Calculations on the reaction RuO4 → RuO3* + O* at a full inhibitor layer of 1-octanethiol (bound by OctSH → C8H17S* + ½ H2; 6.1 per nm²) on bare Cu(111) surface (1.48 nm² surface unit cell) with optB88-vdW//r²SCAN+rVV10 (remark: not checked against measurements) yield an adsorbed-product state energy with respect to the isolated reactants of -0.26 eV.

Calculations on the reaction Hf(OtBu)4 → Hf(OtBu)3* + OtBu* (opening one of the surface's Si-N bonds; Hf(OtBu)4 = tetrakis(tert-butoxo)hafnium) on amorphous Si3N4 with 4.3 F and 4.3 NH per nm² (1.16 nm² cell) with HSE06-D3(BJ)//r²SCAN+rVV10 (remark: not checked against measurements; its edge-sharing tetrahedra may be unusually reactive; one patch of a glass that a learned potential made; the slab has a lower form) yield an adsorbed-product state energy with respect to the isolated reactants of -1.07 eV.

With HSE06-D3(BJ)//r²SCAN+rVV10, we obtain for the reaction OH* + BuSH → SBu* + H2O (BuSH = butanethiol) on amorphous HfO₂ with 6.7 OH per 100 Å² of surface (1.19 nm² surface unit cell) (remark: not checked against measurements; one patch of a glass that a learned potential made) an adsorbed-product state energy with respect to the isolated reactants of -1.21 eV, a ΔE, separated reactants → separated products of -0.36 eV and a desorption energy of the gaseous by-product of 0.85 eV.

With optB88-vdW//r²SCAN+rVV10, we obtain for the reaction [C3H3N2]* + Ru(tmm)(CO)3 → [C3H3N2]Ru(tmm)(CO)2* + CO (Ru(tmm)(CO)3 = tricarbonyl(trimethylenemethane)ruthenium) at a full inhibitor layer of imidazole (bound by imidazole → C3H3N2* + ½ H2; 3.9 per nm²), less one molecule per cell, on clean TiN(100) (1.78 nm² surface unit cell) (remark: not checked against measurements) an adsorbed-product state energy with respect to the isolated reactants of -0.66 eV and a ΔE, separated reactants → separated products of -0.75 eV.

With rev-vdW-DF2//r²SCAN+rVV10, we obtain for the reaction Hf(NMe2)4 → C8H23HfN4* + H* (by C-H scission; Hf(NMe2)4 = tetrakis(dimethylamido)hafnium) at a full inhibitor layer of pentanenitrile (bound by BuCN → C5H8N* + ½ H2; 2.7 per nm²), less one molecule per cell, on bare W(110) surface (1.48 nm² surface unit cell) (remark: not checked against measurements; other bonds change too) an adsorbed-product state energy with respect to the isolated reactants of -1.63 eV.

With optB88-vdW//r²SCAN+rVV10, we obtain for the reaction O-H* + HfCl4 → O-HfCl3* + HCl at a full inhibitor layer of phenylphosphonic acid (bound by PhPO3H2 + OH* → PC6H6O3* + H2O; 3.4 per nm²) on amorphous SiO₂ with 4.1 OH per 100 Å² of surface (1.45 nm² surface unit cell) (remark: not checked against measurements; a surface atom is drawn up, over an unknown barrier; one patch of a glass that a learned potential made; the slab has a lower form) a ΔE, separated reactants → separated products of -0.46 eV.

With optB88-vdW//r²SCAN+rVV10, we obtain for the reaction Hf(NEtMe)4 → Hf(NEtMe)3* + NEtMe* (Hf(NEtMe)4 = tetrakis(ethylmethylamido)hafnium) on bare NiAl(110) (0.92 nm² cell) (remark: not checked against measurements) an adsorbed-product state energy with respect to the isolated reactants of -1.79 eV.

With optB88-vdW//r²SCAN+rVV10, we obtain for the reaction Ru(PhEt)* + H2 → Ru(H2)* + PhEt on amorphous MoO3 with 4.1 OH per nm² (a model of molybdenum's native oxide), carrying the product of Ru(PhEt)(Et-chd) → Ru(PhEt)* + Et-chd (1.46 nm² surface unit cell) (remark: not checked against measurements; a structure isn't fully relaxed; its electronic state is in doubt; one patch of a glass that a learned potential made; the precursor's own reaction is doubtful) a ΔE, separated reactants → separated products of 1.35 eV.

With r²SCAN+rVV10, we obtain for the reaction O-H* + Mo(NtBu)2(NMe2)2 → O-Mo(NtBu)2(NMe2)* + HNMe2 (Mo(NtBu)2(NMe2)2 = bis(tert-butylimido)bis(dimethylamido)molybdenum) on amorphous-like RuO₂ layer on Ru(0001) with 3.8 surface OH per nm² (modelling Ru's native oxide) (1.57 nm² surface unit cell) (remark: not checked against measurements; one patch of a glass that a learned potential made) an adsorbed-product state energy with respect to the isolated reactants of -3.27 eV, a ΔE, separated reactants → separated products of -2.44 eV and a desorption energy of the gaseous by-product of 0.83 eV.

With r²SCAN+rVV10, we obtain for the reaction Hf(NMe2)4 → Hf(NMe2)3* + NMe2* (Hf(NMe2)4 = tetrakis(dimethylamido)hafnium) on bare Rh(111) surface (0.99 nm² surface unit cell) (remark: not checked against measurements; r2SCAN+rVV10's magnetism here may be an artefact) an adsorbed-product state energy with respect to the isolated reactants of -3.33 eV.

Calculations on the reaction MoCl5 → MoCl4* + Cl* at a full inhibitor layer of trimethoxy(propyl)silane (bound by Si(nPr)(OMe)3 + H* → SiC5H13O2* + CH4O; 1.6 per nm²), less one molecule per cell, on amorphous Ta2O5 with 4.7 OH per nm² (1.27 nm² cell) with optB88-vdW//r²SCAN+rVV10 (remark: not checked against measurements; in the adsorbed product the ligand only bridges to the surface; one patch of a glass that a learned potential made; the slab has a lower form) yield an adsorbed-product state energy with respect to the isolated reactants of -1.47 eV.

Calculations on the reaction C5H4N* + H2 → pyridine + H* at a full inhibitor layer of pyridine (bound by pyridine → C5H4N* + ½ H2; 4.6 per nm²) on bare Mo(110) surface (1.54 nm² surface unit cell) with RPBE//r²SCAN+rVV10 (remark: r2SCAN+rVV10 missed its lab check on layers' densities and losses) yield an adsorbed-product state energy with respect to the isolated reactants of -0.22 eV, a ΔE, separated reactants → separated products of -0.99 eV and a desorption energy of the gaseous by-product of -0.77 eV.

Calculations on the reaction Si-H* + Ru(dmbd)(CO)3 → Si-Ru(CO)3(dmbd·H)* (Ru(dmbd)(CO)3 = tricarbonyl(2,3-dimethylbutadiene)ruthenium) on Si(110) covered by a monolayer of hydrogen (one atom bound to each uppermost Si) (1.25 nm² surface unit cell) with optB88-vdW//r²SCAN+rVV10 (remark: not checked against measurements) yield an adsorbed-product state energy with respect to the isolated reactants of 0.26 eV.

With optB88-vdW//r²SCAN+rVV10, we obtain for the reaction [C2H5S2]* + Ru(tmm)(CO)3 → [C2H5S2]Ru(tmm)(CO)2* + CO (Ru(tmm)(CO)3 = tricarbonyl(trimethylenemethane)ruthenium) at a full inhibitor layer of 1,2-ethanedithiol (bound by ethanedithiol → C2H5S2* + ½ H2; 3.2 per nm²) on bare Ru(0001) (1.57 nm² cell) (remark: not checked against measurements; a spectator ligand has slipped on or left its metal) an adsorbed-product state energy with respect to the isolated reactants of -0.91 eV.

Calculations on the reaction Ru(dmbd)(CO)3 → Ru(dmbd)(CO)2* + CO (Ru(dmbd)(CO)3 = tricarbonyl(2,3-dimethylbutadiene)ruthenium) on hydroxylated hexagonal La₂O₃(0001) slab with a surface OH concentration of 10.0 nm⁻² (1.20 nm² surface unit cell) with rev-vdW-DF2//r²SCAN+rVV10 (remark: not checked against measurements; the slab has a lower form; the surface has many forms, and lower ones may exist) yield an adsorbed-product state energy with respect to the isolated reactants of 0.10 eV, a ΔE, separated reactants → separated products of 0.31 eV and a desorption energy of the gaseous by-product of 0.21 eV.

Calculations on the reaction Ru(chd)(CO)2* + H2 → Ru(chd)(CO)(H2)* + CO on amorphous Al2O3 with 7.2 OH per nm², carrying the product of Ru(chd)(CO)3 → Ru(chd)(CO)2* + CO (1.11 nm² cell) with ωB97M-V//r²SCAN+rVV10 (remark: not checked against measurements; one patch of a glass that a learned potential made; the slab has a lower form) yield an adsorbed-product state energy with respect to the isolated reactants of 0.76 eV, a ΔE, separated reactants → separated products of 0.96 eV and a desorption energy of the gaseous by-product of 0.20 eV.

Calculations on the reaction C5H14NSi* → CH2* + C4H12NSi* at a full inhibitor layer of (dimethylamino)trimethylsilane (bound by SiMe3(NMe2) → SiC5H14N* + ½ H2; 0.9 per nm²) on clean NiSi(010) facet (space group No. 62 in the Pnma setting, shortest lattice vector b) (1.13 nm² surface unit cell) with RPBE//r²SCAN+rVV10 (remark: r2SCAN+rVV10 missed its lab check on layers' densities and losses; the products may lie far above their lowest places; the slab has a lower form) yield an energy of reaction to the adsorbed products of 1.18 eV.

Calculations on the reaction Ru(CO)3(dmbd·H)* + H2 → RuH(CO)3(dmbd·H)* + H* (with that H on an atom that held the fragment) on amorphous WO3 with 4.1 OH per nm² (a model of tungsten's native oxide), carrying the product of O-H* + Ru(dmbd)(CO)3 → O-Ru(CO)3(dmbd·H)* (1.46 nm² surface unit cell) with HSE06-D3(BJ)//r²SCAN+rVV10 (remark: not checked against measurements; a product has no bond to the surface, and might desorb; one patch of a glass that a learned potential made; other bonds change too) yield an adsorbed-product state energy with respect to the isolated reactants of -0.35 eV.

With r²SCAN+rVV10, we obtain for the reaction O-H* + MoO2(acac)2 → O-MoO(OH)(acac)2* (MoO2(acac)2 = bis(acetylacetonato)dioxomolybdenum) on Cu₂O(100) with bridging OH at an areal density of 5.6/nm², standing in for copper's native oxide (1.43 nm² surface unit cell) (remark: not checked against measurements) an adsorbed-product state energy with respect to the isolated reactants (with annealing of the surface) of -1.53 eV.

With optB88-vdW//r²SCAN+rVV10, we obtain for the reaction Si-H* + Hf(NEtMe)4 → Si-NEtMe* + HfH(NEtMe)3 (Hf(NEtMe)4 = tetrakis(ethylmethylamido)hafnium) on Si₀.₅Ge₀.₅(100)-(2×1) slab with one H adsorbed on each atom of the surface dimers (1.22 nm² surface unit cell) (remark: not checked against measurements; one random arrangement of the alloy) an adsorbed-product state energy with respect to the isolated reactants of -0.75 eV, a ΔE, separated reactants → separated products of 0.30 eV and a desorption energy of the gaseous by-product of 1.05 eV.

Calculations on the reaction C4H10O3P* + H2O → BuPO3H2 + OH* at a full inhibitor layer of butylphosphonic acid (bound by BuPO3H2 → PC4H10O3* + H*; 3.8 per nm²) on bare C54 TiSi₂(001) surface (1.57 nm² surface unit cell) with r²SCAN+rVV10 (remark: this method missed its lab check on layers' densities and losses; the slab has a lower form) yield an adsorbed-product state energy with respect to the isolated reactants of -0.13 eV, a ΔE, separated reactants → separated products of 2.78 eV and a desorption energy of the gaseous by-product of 2.90 eV.

With ωB97M-V//r²SCAN+rVV10, we obtain for the reaction O-H* + Ru(tmm)(CO)3 → O-Ru(CO)3(tmm·H)* (Ru(tmm)(CO)3 = tricarbonyl(trimethylenemethane)ruthenium) at a full inhibitor layer of ethanol (bound by EtOH + OH* → C2H5O* + H2O; 4.5 per nm²), less one molecule per cell, on hydroxylated m-ZrO₂(1̄11) with 4.5 bridging OH/nm² (1.33 nm² surface unit cell) (remark: not checked against measurements; other bonds change too) an adsorbed-product state energy with respect to the isolated reactants of -0.97 eV.

With rev-vdW-DF2//r²SCAN+rVV10, we obtain for the reaction MoO2Cl2 → MoO2Cl* + Cl* at a full inhibitor layer of aniline (bound by aniline + OH* → C6H6N* + H2O; 4.9 per nm²), less one molecule per cell, on hydroxylated wurtzite ZnO(0001), with 5.6 bridging OH per nm² (1.44 nm² cell) (remark: not checked against measurements; in the adsorbed product the ligand only bridges to the surface; other bonds change too; the polar slab has an unscreened field) an adsorbed-product state energy with respect to the isolated reactants of -1.18 eV.

With HSE06-D3(BJ)//r²SCAN+rVV10, we obtain for the reaction Mo(C6H6)2 → Mo(C6H6)* + C6H6 on amorphous TiO₂ with 4.1 OH per 100 Å² of surface (1.46 nm² surface unit cell) (remark: not checked against measurements; a structure isn't fully relaxed; its electronic state is in doubt; one patch of a glass that a learned potential made) an adsorbed-product state energy with respect to the isolated reactants of -0.76 eV.

Calculations on the reaction Ru(tmm)(CO)3 → C7H5O3Ru* + H* (by C-H scission; Ru(tmm)(CO)3 = tricarbonyl(trimethylenemethane)ruthenium) at a full inhibitor layer of pyridine (bound by pyridine → C5H4N* + ½ H2; 4.2 per nm²), less one molecule per cell, on bare Pt(111) surface (1.67 nm² surface unit cell) with rev-vdW-DF2//r²SCAN+rVV10 (remark: not checked against measurements; the inhibitors move aside, over an unknown barrier) yield an adsorbed-product state energy with respect to the isolated reactants of -1.03 eV.

Calculations on the reaction HfCl4 → HfCl3* + Cl* at a full inhibitor layer of butylphosphonic acid (bound by BuPO3H2 → PC4H10O3* + H*; 2.8 per nm²), less one molecule per cell, on OH-covered wurtzite CoO(0001) (5.7 bridging OH/nm²) as a model for the native oxide on Co (1.40 nm² surface unit cell) with HSE06-D3(BJ)//r²SCAN+rVV10 (remark: not checked against measurements; in the adsorbed product the ligand only bridges to the surface) yield an adsorbed-product state energy with respect to the isolated reactants of -2.92 eV.